Calculated properties

formula & system & theory & remark & vertical level above valence band of orthorhombic Hf0.5Zr0.5O2 (charge +1 to 0) [eV] & lattice relaxation energy following the vertical +1 → 0 transition [eV] & vertical level above valence band of orthorhombic Hf0.5Zr0.5O2 (charge 0 to +1) [eV] & lattice relaxation energy following the vertical 0 → +1 transition [eV] & mass-weighted atomic displacement on charge capture or emission, ΔQ (+1/0) [amu^½ Å] \\
\hline
V_O near the interface of orthorhombic Hf$_{0.5}$Zr$_{0.5}$O$_{2}$ with its (100) face on amorphous SiO$_{2}$ & a-SiO$_{2}$ side, 0.6 Å from interface 1, local coordination 1 Hf + 1 Si & HSE06 & one site in one model; a metastable level; this method missed its lab check; includes rebonding & 5.30 & 2.53 & 0.36 & 2.41 & 14.5 \\